Simulation summary

Q: What does PBE give for a neutral vacancy on the phosphorus sublattice (V_P) (next to 3 Al and 1 In) in CuPt-ordered InAlP₂ (R3m, rhombohedral) (28-atom host supercell, chemical potentials taken from the elemental phases)?
A: The ΔEf is 3.75 eV.

Task: estimate the r2SCAN result for the (110) face of zinc-blende tin carbide (8.9-Å-thick slab passivated with hydrogen).
Answer: electron affinity 2.60 eV

Task: estimate the PBEsol result for Ni₄Mn₃Al (Im-3m, cubic).
Answer: DOS near EF (about ±0.4 eV) 0.793 states/eV per atom, spin polarization around the Fermi energy -31.98 % and largest atomic spin magnetic moment 3.310 μ_B

Q: What does r²SCAN+D3(BJ)-ATM give for thenardite (Na2SO4) (Fddd) (remark: doubtful: it includes the strain energy of another functional's geometry)?
A: The enthalpy of formation is -2.02 eV atom⁻¹.
As measured, it has a formation enthalpy of -1387 kJ/mol (thenardite).

Task: estimate the PBEsol result for the (010) face of zirconium oxide (ZrO₂) (Pnma, orthorhombic) (t_film = 5.1 Å).
Answer: ionization energy 5.79 eV

Task: estimate the PBEsol result for the (11-20) face of TiMoC (P3m1, trigonal) (t_film = 7.5 Å).
Answer: work function 3.60 eV

Task: estimate the PBEsol result for the (100) face of TiNiGe₂ (Pmn2₁, orthorhombic) (t_film = 3.9 Å).
Answer: DOS near EF (about ±0.2 eV) 0.618 states/eV per atom

Task: estimate the PBEsol result for a sheet of VCr2Se2Te4.
Answer: work function 4.91 eV

Task: estimate the revPBE result for the (001) face of CoNiSi₂ (P2₁, monoclinic) (t_film = 13.3 Å) (remark: doubtful: it includes the strain energy of another functional's geometry).
Answer: surface energy γ 1.16 J m⁻²

Q: What does PBEsol give for iron incorporated on the ruthenium sublattice (Fe_Ru) in TaRu₃ (Pm-3m, cubic) (on 1 of 24 sublattice sites) (remark: doubtful: it includes the strain energy of another functional's geometry)?
A: The substitution energy is 0.23 eV.

Task: estimate the r2SCAN result for the (110) face of tin (Sn) (Fm-3m, cubic) (t_film = 5.1 Å).
Answer: surface energy γ 0.29 J m⁻²
In experiments on Sn (phase not stated), the mean surface energy is 0.685 J/m² (at high temperature, zero creep).

Q: What does MACE-MPA-0 (machine-learned potential) give for neutral hydrogen at an interstitial site (Hᵢ) in ZrSn₃S₈ (C2/m, monoclinic) (24-atom host supercell, chemical potentials taken from the elemental phases) (remark: doubtful: it includes the strain energy of another functional's geometry)?
A: The ΔEf is 0.15 eV.

Q: What does LDA give for the (11-20) face of dicalcium nitride (Ca₂N) (R-3m, rhombohedral) (t_film = 8.9 Å) (remark: doubtful: it includes the strain energy of another functional's geometry)?
A: The surface energy γ is 0.96 J m⁻².

Task: estimate the PBEsol result for Fe₄Co (C2/m, monoclinic) (remark: doubtful).
Answer: shortest interatomic contact 2.388 angstrom

Task: estimate the r2SCAN result for Sr₂MgReO₆ (Fm-3m, cubic).
Answer: largest atomic spin magnetic moment 0.475 μ_B

Q: What does PBE give for the (010) face of In₃PAsSb (Cm, monoclinic) (t_film = 8.9 Å)?
A: The surface energy γ is 0.42 J m⁻².

Task: estimate the r2SCAN result for the (100) face of AgCuSn (I4/mmm, tetragonal) (t_film = 6.2 Å) (remark: doubtful: the cells may differ in a second way, such as a distortion that only some of them made, so their differences needn't come from the stated change).
Answer: DOS near EF (about ±0.2 eV) 0.386 states/eV per atom

Task: estimate the vdW-DF-C09 result for the (100) surface of LiFeAs (P4/nmm) (3.8 Å film).
Answer: DOS near EF (about ±0.2 eV) 0.600 states/eV per atom, spin polarization around the Fermi energy 18.89 % and largest atomic spin magnetic moment 2.157 μ_B

Q: What does r2SCAN give for a neutral vacancy on the nitrogen sublattice (V_N) (site 1 of 6) in Y₂InGaAl₂N₆ (P1, triclinic) (36 atoms per supercell)?
A: The calculated largest energy gap near the Fermi level is 1.838 eV and the calculated E_gap (HOMO-LUMO) is 0.533 eV.

Q: What does SevenNet-l3i5 (machine-learned potential) give for LaLu3Zr4O14 (R-3m)?
A: The enthalpy of formation is -3.41 eV atom⁻¹.

Task: estimate the PBEsol result for the (11-20) surface of MgCdZn2S4 (P3m1) (9.8 Å film).
Answer: electron affinity 3.79 eV

Q: What does PBE give for the (010) face of Ti₂SiGe (Cmmm, orthorhombic) (t_film = 8.6 Å)?
A: The work function is 3.69 eV.

Task: estimate the LDA result for the (100) surface of theta-Al2O3 (C2/m) (11.6 Å film) (remark: doubtful: it includes the strain energy of another functional's geometry).
Answer: surface energy γ 0.96 J m⁻²
As measured, Al2O3 (phase not stated) has a mean surface energy of 0.905 J/m² (face).

Q: What does r²SCAN+D3(BJ)+SOC give for TaWS₂Se₂ (P3m1, trigonal)?
A: The DOS near EF (about ±0.4 eV) is 0.330 states/eV per atom.